{"compound": "K2NiSnSe4", "space_group": "I4/mcm", "system": "(110) surface, no spin", "method": "r2SCAN", "surface energy [J/m2]": 0.23}
{"compound": "scandium tungsten boride ScW3B4", "space_group": "Amm2", "system": "(100) facet", "method": "r2SCAN", "surface energy [J/m2]": 2.81}
{"compound": "scandium zirconium phosphide ScZrP2", "space_group": "I4_1/amd", "system": "(100) facet", "method": "r2SCAN", "surface energy [J/m2]": 0.83}
{"compound": "CaMg2Zr3N6", "space_group": "Fddd", "system": "(001) surface", "method": "r2SCAN", "surface energy [J/m2]": 1.21}
{"compound": "rock-salt scandium monosulfide(100)", "space_group": "Fm-3m", "method": "r2SCAN+rVV10", "surface energy [J/m2]": 0.77}
{"compound": "Be5Ge2N10Si3(110)", "space_group": "Pna2_1", "method": "r2SCAN", "surface energy [J/m2]": 2.36}
{"compound": "strontium platinum oxide Sr2PtO4", "space_group": "Pbam", "system": "(101) facet", "method": "r2SCAN", "surface energy [J/m2]": 1.24}
{"compound": "Hf2TaNbC4", "space_group": "R-3m", "system": "(01-18) surface", "method": "r2SCAN", "surface energy [J/m2]": 1.71}